orthorhombic MnZnTe2 [Pnnm, No. 58] was studied in PBEsol, where its density of states N(E) averaged over approximately E_F ± 0.2 eV equals 0.695 states/eV per atom, its electron spin polarization in an energy window around E_F equals -39.82 % and its highest spin moment of any atom equals 2.963 Bohr magnetons. tetragonal CuMnAs [P4/nmm] (+3% biaxial strain in the (001) plane) was studied in LDA (remark: doubtful), where its density of states N(E) averaged over approximately E_F ± 0.2 eV equals 0.314 states/eV per atom. Within LDA, B2 RuAl [Pm-3m] (+1% biaxial strain in the (001) plane) is found to have a density of states N(E) averaged over approximately E_F ± 0.2 eV of 0.800 states/eV per atom and an average Fermi velocity of 5.516 10⁵ m/s. cubic Li2AuSn [F-43m, No. 216] was studied in PBEsol, where its density of states N(E) averaged over approximately E_F ± 0.2 eV equals 0.250 states/eV per atom and its average Fermi velocity equals 10.62 10⁵ m/s. trigonal VPtSSe3 [P3m1, No. 156] was studied in r²SCAN+D3(BJ)-ATM, where its density of states N(E) averaged over approximately E_F ± 0.2 eV equals 0.452 states/eV per atom, its electron spin polarization in an energy window around E_F equals 75.10 % and its highest spin moment of any atom equals 1.460 Bohr magnetons. orthorhombic HfPdSi2 [Pmma, No. 51] was studied in PBEsol, where its density of states N(E) averaged over approximately E_F ± 0.2 eV equals 0.487 states/eV per atom. Within PBE, hexagonal CoCu [P-6m2, No. 187] (+1.5% equibiaxial strain in (10-10)) is found to have a density of states N(E) averaged over approximately E_F ± 0.2 eV of 0.873 states/eV per atom, an average Fermi velocity of 3.544 10⁵ m/s, an electron spin polarization in an energy window around E_F of -62.86 % and a highest spin moment of any atom of 1.712 Bohr magnetons. Within PBEsol, MnZn3 [Pm-3m] (remark: not the ground state) is found to have a density of states N(E) averaged over approximately E_F ± 0.2 eV of 0.538 states/eV per atom, an average Fermi velocity of 4.917 10⁵ m/s, an electron spin polarization in an energy window around E_F of -14.92 % and a highest spin moment of any atom of 2.630 Bohr magnetons. Measurements on MnZn3 (α) find an ordered moment of 2.5 μB (for Mn, neutron diffraction). Within r2SCAN, orthorhombic Ta2Ag [Cmmm, No. 65] (lattice parameters set to Mo2Ag values) is found to have a density of states N(E) averaged over approximately E_F ± 0.2 eV of 0.707 states/eV per atom. Within revPBE, Ca2TiMnO6 [P4/mmm] (at 12 GPa) (remark: not the ground state; doubtful) is found to have a density of states N(E) averaged over approximately E_F ± 0.2 eV of 0.041 states/eV per atom and an electron spin polarization in an energy window around E_F of 96.37 %. α-tungsten silicide (-1.5% equibiaxial strain in (001)) was studied in PBEsol, where its density of states N(E) averaged over approximately E_F ± 0.2 eV equals 0.092 states/eV per atom, its energy relative to the unstrained structure equals 10.18 meV atom⁻¹ and its avg. in-plane stress (+ = tension) equals -8.373 GPa. Within LDA, β-cobalt monoaluminide (lattice parameters set to CoFe values) is found to have a density of states N(E) averaged over approximately E_F ± 0.2 eV of 0.379 states/eV per atom, an average Fermi velocity of 3.476 10⁵ m/s and a highest spin moment of any atom of 0.000 Bohr magnetons. Within PBE, rhombohedral Hf3Zr2C5 [R-3m, No. 166] ([0001], [1-100] shear strain component = +5.4%) is found to have a density of states N(E) averaged over approximately E_F ± 0.2 eV of 0.138 states/eV per atom. δ-AuSn [P6_3/mmc, No. 194] (-3% equibiaxial strain in (11-20)) was studied in PBE, where its density of states N(E) averaged over approximately E_F ± 0.2 eV equals 0.341 states/eV per atom. Within AM05, hexagonal molybdenum mononitride [P6_3/mmc, No. 194] (+3% equibiaxial strain in (0001)) is found to have a density of states N(E) averaged over approximately E_F ± 0.2 eV of 0.432 states/eV per atom. tetragonal SiGe2C [P-4m2, No. 115] (uniaxial strain ∥ [100]: +0.5%) was studied in PBE, where its density of states N(E) averaged over approximately E_F ± 0.2 eV equals 0.052 states/eV per atom, its energy relative to the unstrained structure equals 0.217 meV atom⁻¹ and its uniaxial normal stress (compression negative) equals 0.843 GPa.